Crystal  Symmetry  System  experiment  Functional  Remark  Calculated VBM–CBM gap [eV]
La3BiO3  C2/m, No. 12  -  -  DD-RSH-CAM+SOC  -  0.95
MgCdZn3Se5  R3m  -  -  r2SCAN+rVV10  -  1.52
8H-SiC  P63mc, No. 186  -  band gap = 2.86 eV (8H, indirect, exciton gap)  r2SCAN+D4  -  2.13
Na2H2ClF3  Pm  -  -  HSE06 hybrid DFT  -  6.44
ZnAlAsSe  R3m, No. 160  (0001) plane strained biaxially by -1.5%  -  evGW0@PBEsol  -  2.57
SnSeS4  P2/m  at 8 GPa  -  rVV10  -  0.58
Nb4Rh4Ga2BiSb  I-4, No. 82  at the lattice parameters of Nb4Co4Ga2BiSb  -  HSE06 hybrid DFT  -  0.95
LiNiTe2  R-3m, No. 166  -  -  HSE06 hybrid DFT  -  0.00
Lu6TeS12  R-3, No. 148  -  -  HSE06 hybrid DFT  doubtful  0.34
Ti4CuAlN2  P-6m2, No. 187  -  -  GGA-PBEsol  -  0.00
AgPt2Zn  I-4m2, No. 119  -  -  HSE06 hybrid DFT  -  0.00
ZnO  P3m1, No. 156  (0001) plane strained biaxially by +1.2%  unstrained ZnO (hexagonal): band gap = 3.2 eV (300 K, direct)  GW (G0W0 from HSE06)  -  2.94
half-Heusler ZrIrAs  -  -  -  r2SCAN+D3(BJ)  -  0.76
Cd3SSe2  P3m1, No. 156  -  -  PBEsol+D3  -  0.45
Sc3SiC  Pm-3m, No. 221  -  -  r2SCAN+rVV10  -  0.00
Mo2Au  Fmmm, No. 69  -  -  MN15-L  -  0.00
2H-SnS2  P-3m1, No. 164  -  band gap = 2.3 eV (hexagonal)  HSE06+D3  -  2.49
ordered InGa0.5Al0.5NP  Amm2, No. 38  -  -  GGA-PBEsol  -  0.00
HfZrTi2As2  I4mm  at 2.5 GPa  -  r2SCAN meta-GGA  -  0.00
TiNb5Fe4Pd2  I4/mmm, No. 139  -  -  HSE06 hybrid DFT  -  0.00
Sr2ZnO3  Imm2  on the lattice of Sr2CdO3  -  HSE06 hybrid DFT  -  3.20
TiAl3-type VPt3  -  +0.75% [110] uniaxial strain  -  optB88-vdW  -  0.00
Cd3In3P3Se2S  Cm, No. 8  -  -  HSE06 hybrid DFT  -  1.42
Cd3Al3SbAs2Se3  Cm, No. 8  -  -  HISS  -  2.15